formula, symmetry, case, method, remark, lowest ω_opt(Γ) (< 0 if imaginary) [cm-1]
GeSi4, "I-4m2, #119", -, DFT (LDA), -, 85.75
HfNiCuIn, F-43m, "-3% biaxial strain in the (001) plane, other dimensions held", PET-OMat-S (machine-learned potential), -, 147.2
B1 cadmium selenide, -, -1% biaxial strain in the (001) plane, optB86b-vdW, -, 82.52
AgInSn2, "P4/mmm, #123", +6.75% shear strain between [100] and [001], DFT (r2SCAN), -, 15.21
SO2, Aea2, -, HSE06+D3(BJ), -, 58.62
indium monotelluride-II, -, -2.4% biaxial strain in the (111) plane, hybrid DFT (HSE06), "doubtful: the k-mesh, or the interpolation on it, may be too coarse", 79.19
Pb2HgSn3Se6, "C2/m, #12", -, DFT (r2SCAN), -, -34.46
TiMoNi2Zn2, "P-3m1, #164", -, hybrid DFT (HSE06), -, 99.78